When TePCl (P3m1) (using the TeAsCl cell parameters) is calculated with PBEsol+D3, the incompressibility is 28 GPa.